Simulation summary

## Zr2W3N5 (zirconium tungsten nitride) [P-6m2], constrained to the Ti2W3N5 lattice
HSE06 results
density of states N(E) averaged over approximately E_F ± 0.2 eV: 0.176 states/eV per atom

## Hg3ZnTe4 (mercury zinc telluride) [Pm], -1.2% axial strain in the [100] direction
PBE0-1/3 results
calculated E_g: 1.58 eV

## intermetallic LaMg [Cmcm], constrained to the LaIn lattice
r²SCAN results
mean distance to the closest neighbouring atom: 3.091 Å
mean distance between the magnesium site and the 2 closest atoms: 2.857 Å

## Mg6GeO8 [Fm-3m]
LDA results
remark: doubtful: it includes the strain energy of another functional's geometry
E_f: -2.94 eV atom⁻¹

## CsRb2ReO4 [I-4]
HSE06 results
calculated smallest direct gap: 3.384 eV

## HfV3C4 (hafnium vanadium carbide) [Pmm2]
PET-OMat-S (machine-learned potential) results
min. optical phonon freq. at Γ (imag. as negative): 108.6 cm^-1

## Pb2SeTe [Pmc2_1]
PBEsol results
E_f: -0.31 eV atom⁻¹

## intermetallic WAgPtNi [I-4m2]
optB86b-vdW results
calculated E_g: 0.00 eV

## HfZr2NbN4 (hafnium zirconium niobium nitride) [I4/mmm]
PBEsol results
density of states N(E) averaged over approximately E_F ± 0.2 eV: 0.378 states/eV per atom

## InScTi2Ag2 [I4mm]
PBEsol+SOC results
density of states N(E) averaged over approximately E_F ± 0.4 eV: 1.134 states/eV per atom
largest atomic spin magnetic moment: 0.867 Bohr magnetons
maximum absolute site-resolved orbital moment m_orb: 0.018 Bohr magnetons

## Cs2MoOBr5 [I4mm]
HSE06 results
calculated E_g: 2.50 eV

## intermetallic Ca2Pt2Ga [Immm]
r²SCAN results
remark: without LO-TO splitting
highest phonon wavenumber at q = 0 (without LO–TO splitting): 224 cm^-1

## BaBi2O4 [C2/m]
optB86b-vdW results
calculated smallest direct gap: 1.667 eV

## SrAgO2 (strontium silver oxide) [C2/m], +2.4% axial strain in the [001] direction
r²SCAN results
min. optical phonon freq. at Γ (imag. as negative): 65.70 cm^-1

## In4SbP3 [Cm]
HSE06 results
calculated smallest direct gap: 0.486 eV

## AlInPBi [Pmm2]
r²SCAN results
min. optical phonon freq. at Γ (imag. as negative): 56.23 cm^-1

## AuGaSe2 (gold gallium selenide) [I-42m]
r²SCAN results
ε_s: 9.6

## CuO [P42/mmc], -1.6% uniaxial strain along [100]
rSCAN results
density of states N(E) averaged over approximately E_F ± 0.2 eV: 0.555 states/eV per atom
mean Fermi speed: 2.955 10⁵ m/s

## Rb4HgP2 (rubidium mercury phosphide) [R-3m]
r²SCAN results
mass density: 3.567 g/cc
mean distance to the closest neighbouring atom: 3.001 Å
unit cell dimension a: 5.923 Å
unit-cell parameter c: 27.78 Å
mean distance between the mercury site and the 2 closest atoms: 2.395 Å

## MgIr3 [Imm2], -0.75% biaxial strain in the (001) plane
r²SCAN results
average volume per atom: 14.3 Å^3/atom

## intermetallic Zr2CoRh [P4/mmm]
GAM results
density of states N(E) averaged over approximately E_F ± 0.2 eV: 0.921 states/eV per atom
mean Fermi speed: 3.314 10⁵ m/s
spin polarization P close to the Fermi level: 22.01 %
largest atomic spin magnetic moment: 1.515 Bohr magnetons

## MgRuTe (magnesium ruthenium telluride) [F-43m]
HSE06 results
calculated E_g: 0.00 eV

## CdHgZn3Te5 [R3m]
Stillinger-Weber (force field) results
bulk elastic modulus: 49 GPa

## Hf4InGeN2 [P-6m2], on the lattice of Hf4InSnN2
PBEsol+SOC results
density of states N(E) averaged over approximately E_F ± 0.2 eV: 0.374 states/eV per atom

## ScAgO (scandium silver oxide) [P4/nmm], constrained to the LuAgO lattice
PBEsol results
remark: without LO-TO splitting
highest phonon wavenumber at q = 0 (without LO–TO splitting): 523 cm^-1

## IrNiSn4 [P4/mmm]
PET-OMat-S (machine-learned potential) results
C44: 30.79 GPa
polycrystalline Poisson's ratio ν (Hill average): 0.331
aggregate compressional wave velocity V_P: 3.804 km s⁻¹
transverse acoustic velocity v_T in polycrystalline form: 1.913 km s⁻¹
Debye temperature (elastic): 229.9 K

## Ca2NI [P6_3/mmc], +3% isotropic strain within the (10-10) plane
r²SCAN results
ε_s: 15.6

## ZrGeO4 [Cmmm], -2.25% [100] uniaxial strain, lateral dimensions fixed
DD-r2SCANH results
calculated smallest direct gap: 3.973 eV

## GeGaSbS [P3m1]
r2SCAN+D3(BJ) results
average volume per atom: 25.8 Å^3/atom

## Ca4BiTe2Br [I4/mmm]
r²SCAN results
average volume per atom: 32.3 Å^3/atom

## Rb2As2Cl3F5 [P1]
PBEsol results
remark: doubtful
electron effective mass m*: 2.18 m_0

## PbGe4S2Se3 [R3m]
r²SCAN results
calculated smallest direct gap: 0.713 eV